First-principles data

Formula & Symmetry & Method & Result \\
\hline
monoclinic HfO$_{6}$W$_{2}$ & P2$_{1}$/c & r²SCAN & atomic volume 11.5 Å3/atom \\
monoclinic Ba$_{2}$S$_{5}$Se$_{3}$Ta$_{4}$ & Pm & r2SCAN+rVV10 & atomic volume 23.2 Å3/atom \\
cubic F$_{6}$NiTl$_{2}$ & F-43m & r²SCAN & E$_{f}$ -2.05 eV/atom \\
monoclinic Fe$_{3}$Ga$_{5}$O$_{12}$ & P2$_{1}$ & HSE & calculated energy gap 4.06 eV \\